At the r²SCAN level, Cl bound to the Al vacancy in Ni2Al3 [P-3m1, no. 164] (the lowest of the inequivalent Al sites) (remark: not checked against measurements; the lowest interstitial has a host atom off its site, which may take a high barrier to reach; in the undisturbed crystal it would dissolve less, bind to vacancies much more strongly and perhaps move faster; includes the vacancy's move to another kind of site) shows a log10 of the vacancy concentration per host atom required to trap 50% of the Cl at 100 °C of -34.8, a log10 of the vacancy concentration per host atom required to trap 50% of the Cl at 400 °C of -19.5 and a log10 of the vacancy concentration per host atom required to trap 50% of the Cl at 800 °C of -12.4.

At the RPBE on rescaled r2SCAN geometries level, Cl bound to the N vacancy in tungsten mononitride [Pm-3m, no. 221] (remark: not checked against measurements; the lowest interstitial has a host atom off its site, which may take a high barrier to reach; in the undisturbed crystal it would dissolve less, bind to vacancies much more strongly and perhaps move faster) shows a log10 of the vacancy concentration per host atom required to trap 50% of the Cl at 100 °C of -42.1, a log10 of the vacancy concentration per host atom required to trap 50% of the Cl at 400 °C of -23.1 and a log10 of the vacancy concentration per host atom required to trap 50% of the Cl at 800 °C of -14.2.